Simulation summary

1. SiH2 on θ = 0.25 ML O (fcc hollows, 2×2) on Ir(111), non-dissociative adsorption, θ = 0.98 nm⁻²: vdW-DF2 (remark: at best metastable, as a reacted form is lower in r2SCAN+rVV10; a bond of the surface opens) shortest bond from adsorbate Si to surface Ir 2.42 Å
2. SiH2 on the Si-terminated IrSi(011) surface (axes b < a < c): rev-vdW-DF2 (remark: some starts fell apart, so it may be short-lived) shortest Si–Ir bond length between adsorbate and surface 2.37 Å, Si–H bond distance in the adsorbate 1.50 Å